Calculated properties

VRh2Pd in P4/mmm was studied in r²SCAN, where its computed band gap equals 0.0 eV.
Within r²SCAN, NdZnSbO in P4/nmm is found to have a distance to the next valence band of 0.00 eV.
Within r²SCAN, Sr<sub>2</sub>Zn<sub>3</sub>Al<sub>5</sub> in No. 72 is found to have an absorption of a small sphere in water (400 to 700 nm) of 13 μm²/μm³ and an absorption of a small sphere in water (700 to 1350 nm) of 6.7 μm²/μm³.
Within r2SCAN+rVV10, BaPdZrSe<sub>3</sub> in No. 11 is found to have a field gradient Vzz (Ba) of -5.83 ×10²¹ V/m², a field gradient's asymmetry (Ba) of 0.21, a quadrupole coupling size (Ba) of 33.3 MHz, a highest NQR line (Ba) of 16.8 MHz, a field gradient Vzz (Zr) of -5.08 ×10²¹ V/m² and a field gradient's asymmetry (Zr) of 0.61.
RhSnTe<sub>4</sub> in No. 12 was studied in r2SCAN+rVV10, where its colour CIELAB (L*) equals 76, its colour CIELAB (a*) equals 0.00, its colour CIELAB (b*) equals -5 and its colour CIELAB (C*) equals 5.
Ir<sub>3</sub>Ge<sub>4</sub> in No. 62 was studied in r²SCAN, where its states at the Fermi level per eV per atom of its element (Ir 5d) equals 0.14, its states at the Fermi level per eV per atom of its element (Ge 4s) equals 0.024 and its states at the Fermi level per eV per atom of its element (Ge 4p) equals 0.076.
La<sub>3</sub>Rh<sub>4</sub>Sn<sub>4</sub> in No. 71 was studied in r²SCAN, where its nearest neighbours (Rh–Sn) equals 2.71 Å and its nearest neighbours (La–Rh) equals 3.07 Å.
MnFePt<sub>2</sub> in No. 123 was studied in r²SCAN, where its nearest neighbours (Fe–Pt) equals 2.67 Å and its nearest neighbours (Mn–Pt) equals 2.72 Å.
Within r2SCAN+rVV10, MgSn<sub>5</sub>Te<sub>6</sub> in No. 12 is found to have a distance to the next valence band of 0.10 eV.
ZrPS in Immm was studied in r²SCAN, where its field gradient Vzz (Zr) equals -1.90 ×10²¹ V/m², its field gradient's asymmetry (Zr) equals 0.32, its quadrupole coupling size (Zr) equals 8.07 MHz, its highest NQR line (Zr) equals 2.38 MHz, its field gradient Vzz (P) equals 7.88 ×10²¹ V/m² and its field gradient's asymmetry (P) equals 0.44.
AgSiF5 in C2/c was studied in r²SCAN, where its electron mass (along b) equals 0.63 m_e, its electron mass (at 14° from [101]) equals 0.64 m_e and its electron mass (at 3° from [10−1]) equals 0.66 m_e.
Within r²SCAN, Cu<sub>2</sub>PtSn in No. 59 is found to have an interband ε2 (3 eV) of 12 and an interband ε2 (5 eV) of 7.3.